We ran DFT (r2SCAN) on Ba2 O6 Sn1 Zr1 in No. 225 and found that its mean electron effective mass is 0.45 electron masses.
We ran DFT (PBEsol) on Hf1 O4 Zr1 in No. 7 and found that its mean electron effective mass is 1.89 electron masses.
We ran optB88-vdW on Sb2SSeTe in R3m and found that its mean electron effective mass is 0.31 electron masses.
When NaI in Pm-3m is calculated with DFT (r2SCAN), the mean electron effective mass is 0.27 electron masses.
When Mo1 Te4 W1 in No. 187 (biaxial ε_∥ = +1%, (0001) plane) is calculated with rev-vdW-DF2, the mean electron effective mass is 0.48 electron masses.
We ran DFT (PBEsol) on Cd1 Ga2 Ge1 N4 in No. 82 (biaxial ε_∥ = +1.5%, (001) plane) and found that its mean electron effective mass is 0.12 electron masses.
We ran DFT (LDA) on rock-salt LiCl in No. 225 (at 4.5 GPa) and found that its mean electron effective mass is 0.40 electron masses.
We ran DFT (PBE) on Al1 O6 Rb6 Tl1 in No. 8 and found that its mean electron effective mass is 0.50 electron masses.
When Al2 In3 P5 in No. 119 is calculated with DFT (PBEsol), the mean electron effective mass is 0.16 electron masses.
We ran WC on As1 Be1 Li1 in No. 129 (uniaxial strain ε = -1% along [100]) and found that its mean electron effective mass is 0.29 electron masses.
We ran DFT (PBEsol) on O6 Pb2 Sn1 Ti1 in No. 99 (remark: doubtful) and found that its mean electron effective mass is 0.77 electron masses.
We ran PBE+D3(BJ) on C1 O4 Si1 in No. 20 and found that its mean electron effective mass is 0.57 electron masses.